MgInSi [P-3m1] by r2SCAN -> mass density 3.82 g/cm^3, signed distance to the hull of all other phases (positive above) 109 meV/atom, energy of cohesion 2.92 eV atom⁻¹, DOS(E_F) 0.19 per eV per atom